Calculations on the (100) facet of LaZnPO [P4/nmm] (8.0 Å slab) with DFT-PBEsol yield a valence band maximum below the vacuum level of 3.9 eV. With DFT (r2SCAN), we obtain for the (001) facet of BaAg2HfSe4 [I222] (8.5 Å slab) a valence band maximum below the vacuum level of 5.6 eV.